Calculated properties

| Crystal | Symmetry | Case | Theory | Remark | Result | experimental value |
|---|---|---|---|---|---|---|
| Al3ZnON3 | P3m1 | temperature: 300, grain: 20, mass of: Al, mass: 69.7 | Boltzmann equation in PET-MAD, on a structure that the potential relaxed and DFT didn't, with Al's mass set to 69.7 | - | direction-averaged lattice thermal conductivity κ_lat at 300 K from the phonon BTE with a machine learning potential and one element's atomic mass altered 80.20 W/m·K; lattice thermal conductivity along the most conductive direction at 300 K from the Boltzmann transport equation (machine-learned potential, atomic mass of one element changed) 95.03 W/m·K; Boltzmann-transport lattice thermal conductivity κl along the poorest-conducting direction at 300 K from a machine-learned force field after mass substitution on one element 50.54 W/m·K; κL,max/κL,min at 300 K with the mass of one element altered (MLIP, BTE) 1.88; mean lattice thermal conductivity κl at 300 K from Boltzmann transport using an ML potential, with all elements monoisotopic and one assigned a different mass 83.34 W/m·K; MLIP-BTE average phonon linewidth normalized by frequency at 300 K with mass substitution on one element 0.50 % | - |
| NdLuSc2O6 | Pmc21 | (001) surface | r2SCAN | - | surface energy σ 1.40 J/m^2 | - |
| Ta4Ba3KO12(100) surface | Im-3m | - | r2SCAN | - | surface energy σ 1.23 J/m^2 | - |
| TaHfC2 | R-3m | - | r2SCAN | - | density 13.58 g/cm³; energy above the lowest-energy combination of other phases -14 meV/atom; atomization energy per atom 8.32 eV/atom; DOS at EF 0.27 per eV per atom | Ta0.5Hf0.5C (alloy, rock salt, Fm-3m): density = 13.6 g/cm³ (X-ray diffraction) |
| BiDy3O3 | P-1 | - | r2SCAN | - | shear modulus 35 GPa; E 90 GPa | - |
| Rh2CoO4 | Fd-3m | start: r²SCAN | spin-polarised G0W0 from r2SCAN | - | E(lowest empty d) − E_CBM (G0W0, r2SCAN starting point) 0.00 eV | - |
| ordered CdTe0.5S0.5(112) surface | P-4m2 | - | r2SCAN | - | VBM depth below vacuum 5.74 eV | - |
| HgYBaLi5Sb4 | P3m1 | - | r2SCANh | - | formation energy from the elements -0.90 eV/atom | - |
| FeMn5As4 | P-4m2 | double counting: fixed, bands: r2scan, kelvin: 600, wavelength: 5000 | r2SCAN+DMFT at 600 K with no U on the anions and a fixed double counting, paramagnetic, from the conductivity under 0.5 eV | - | DMFT plasma frequency from the optical conductivity below 0.5 eV 2.45 eV | - |
| Fe2CoRh | P4/mmm | - | G0W0 from PBEsol | - | excited-electron lifetime at 2 eV from one-shot GW on top of PBEsol 2.2 fs; PBEsol+G₀W₀ inelastic mean free path (IMFP) of 2 eV electrons 1.5 nm; PBEsol+G₀W₀ inelastic mean free path (IMFP) of 5 eV electrons 1.2 nm; τh at 2 eV (G₀W₀, PBEsol starting point) 5.0 fs; hole λ_inel (2 eV, G₀W₀ on PBEsol) 0.8 nm; majority-to-minority electron IMFP ratio λ↑/λ↓ at 2 eV from G₀W₀ with a PBEsol starting point 18.4 | - |
| BeMgBN | P-3m1 | - | r2SCAN | - | net magnetic moment μ 0.00 μB per atom | - |
| rhombohedral BS | - | - | r2SCAN+rVV10 | - | shear modulus 49 GPa; E 115 GPa | - |
| Ba7Cl2F12 | P-6 | - | r2SCAN | - | shear modulus 25 GPa; E 65 GPa | - |
| PbRaF6 | P21/c | - | r2SCAN | - | shear modulus 17 GPa; E 46 GPa | - |
| Sn2Rb2O3(310) surface | I213 | - | r2SCAN | may be polar | surface energy σ 0.55 J/m^2 | - |
| NaSc2AsS2 | R3m | (11-20) surface | r2SCAN | - | surface energy σ 0.97 J/m^2 | - |
| PtMgTeO6 | P42nm | temperature: 300 | Boltzmann equation in r2SCAN | - | mean phonon thermal conductivity at 300 K calculated with the r2SCAN functional 28.8 W/m·K; r2SCAN BTE phonon thermal conductivity κph in the direction of poorest heat conduction at 300 K 25.75 W/m·K; lattice thermal conductivity anisotropy ratio κ_max/κ_min at 300 K (BTE, r2SCAN) 1.36; mean fractional phonon linewidth at T = 300 K from r²SCAN Boltzmann transport calculations 0.66 %; wave-like tunneling fraction of the lattice thermal conductivity at 300 K from the Boltzmann transport equation with r2SCAN 0.95 % | - |
| ordered KAs0.5P0.5 | P212121 | - | HSE06 | - | calculated direct band gap 1.54 eV; density 2.56 g/cm³; energy above the lowest-energy combination of other phases 9 meV/atom | - |
| Bi3In4 | I-43d | - | r2SCAN+rVV10, from the Fermi surface | - | average plasma frequency ωp 4.48 eV | - |
| SnCd4Ge2SiAs8 | P2 | - | HSE06 | - | calculated direct band gap 0.68 eV | - |
| MnCaO3 | R-3 | - | r2SCAN+U | - | density 4.12 g/cm³; energy above the lowest-energy combination of other phases 52 meV/atom | - |
| InScO3 | R-3 | - | strained cells' levels (r2SCAN, without spin-orbit coupling) | - | conduction-band deformation potential 5.1 eV | - |
| WTa2ZrTl2O11 | P-1 | - | r2SCAN | - | formation energy from the elements -2.65 eV/atom | - |
| ScTi2N2 | P-3m1 | - | r2SCAN+D4 | - | density 4.67 g/cm³; energy above the lowest-energy combination of other phases 119 meV/atom; DOS at EF 0.53 per eV per atom | - |
| Re6Ra4O19 | I23 | - | r2SCAN, at 300 K with vibrations | - | r2SCAN volume at 300 K including vibrational effects 14.83 Å³ per atom | - |
| Na2SO3(01-12) surface | P-3 | - | r2SCAN+rVV10 | - | surface energy σ 0.58 J/m^2 | - |
| Zn3Hg3Se2S4 | P-4m2 | - | r2SCAN+rVV10 | - | formation energy from the elements -0.55 eV/atom | - |
| GdNi14O16 | P4/mmm | - | r2SCAN+U | - | shear modulus 98 GPa; E 249 GPa | - |
| Mg6Be24Se25S5 | Pm | (011) surface | r2SCAN+rVV10 | - | surface energy σ 0.75 J/m^2 | - |
| AlZn6Cu6 | Fmm2 | - | r2SCAN | - | incompressibility 128 GPa | - |
| ZnGa2O4 | P4122 | - | r2SCAN | - | net magnetic moment μ 0.00 μB per atom | - |
| AlTi2O | P63/mmc | - | r2SCAN | - | formation energy from the elements -1.60 eV/atom | - |